{"formula": "(111) face of bare platinum", "case": "ordered monolayer of the carboxylic acid C19H38O2 (R-COOH → RCOO* + ½ H2, R = octadecyl), 4.28 molecules per nm², 2 per cell", "xc": "optB88-vdW on rev-vdW-DF2 geometries", "remark": "not checked against measurements; noisy by about 0.05 eV", "work function of the uncoated surface [eV]": 5.98}
{"formula": "a single Mg adatom at an A step (with a square microfacet) of Pd(111)", "xc": "transition-state theory on RPBE with PBEsol's prefactor", "remark": "the same calculation in r2SCAN+rVV10 missed its lab check on barriers; the slab's magnetism may be an artefact; the prefactor is assumed, and may be tenfold off", "rate per path of descending the step by exchange (25 °C) [s⁻¹]": 5.1e+06, "rate per path of descending the step by exchange (100 °C) [s⁻¹]": 7.4e+07, "rate per path of descending the step by exchange (250 °C) [s⁻¹]": 1.5e+09, "rate per path of descending the step by exchange (400 °C) [s⁻¹]": 8.3e+09}